Calculated properties

Calculations on Al(iPr-amd)Cl adsorbed on Al/Cu-terminated θ-CuAl2(101) (iPr-amd: N,N'-diisopropylacetamidinate) with rev-vdW-DF2 (remark: this method missed its lab check) yield an E_form (ref. Al(s), CH4(g), NH3(g), HCl(g), H2(g)) of 3.18 eV.

With RPBE//rev-vdW-DF2, we obtain for CHOH adsorbed on the (111) face of rhodium with an existing adlayer of 1.3 acac/nm² (1.57 nm² cell, acac: acetylacetonate) (remark: the same calculation in rev-vdW-DF2 missed its lab check on clean surfaces) an E_f [CH4(g)/H2O(g)/H2(g) reference] of 1.83 eV.

With optB88-vdW//rev-vdW-DF2, we obtain for Al(CH3CH(CH2)CH3)(dmap) adsorbed on Al/Cu-terminated η2-CuAl(001) (axes b < c < a) (dmap: 1-dimethylamino-2-propoxide) (remark: the same calculation in rev-vdW-DF2 missed its lab check) an E_form (ref. Al(s), CH4(g), H2O(g), NH3(g), H2(g)) of 3.32 eV.

With HISS, we obtain for interstitial O near SiO2 on Si-strained Si0.75Ge0.25(110) (0.6 Å into the Si0.75Ge0.25 from interface 1, bonded to 2 Si at charge 0, Fermi level at the VBM of Si0.75Ge0.25, against O2 molecules) (remark: one site in one model; not checked against measurements) a ΔHf (q = 0) of -3.22 eV.